{"compound": "HfO2 (amorphous, 6.7 surface F per nm²)", "system": "reaction [C2H6N]* + MoO2Cl2 → Cl* + [C2H6N]MoO2Cl at a full inhibitor layer of (dimethylamino)trimethylsilane (bound by SiMe3(NMe2) + F* → C2H6N* + SiC3H9F; 2.5 per nm²), surface cell area 1.19 nm²", "method": "ωB97M-V//r2SCAN+rVV10", "remark": "not checked against measurements; one patch of a glass that a learned potential made; the slab has a lower form", "E(adsorbed products) − E(separated reactants) [eV]": -0.32, "ΔE_rxn (separated reactants → separated products) [eV]": -0.54}
{"compound": "pristine Cu(111)", "system": "reaction HfCl4 → HfCl3* + Cl* at a full inhibitor layer of butyltrihydroxysilane (bound by Si(nBu)(OH)3 → SiC4H11O3* + ½ H2; 5.4 per nm²), 1.48 nm² slab cell, gas phase at 10 Pa", "method": "transition-state theory on rev-vdW-DF2//r2SCAN+rVV10", "remark": "not checked against measurements; from a constrained structure, not a true saddle; includes a rearrangement of the surface; the reference layer relaxed to a lower form; the top may be a constrained point on the way into the layer; with estimated vibrations", "activation energy for reaction out of the adsorbed state from the Arrhenius equation at 250 °C [eV]": 1.81, "log10 of the forward rate constant from the adsorbed state (s⁻¹) at 250 °C": -4.3, "log10 of the site-normalized forward reaction rate in s⁻¹ at 250 °C, treating the reaction as irreversible": -15.6}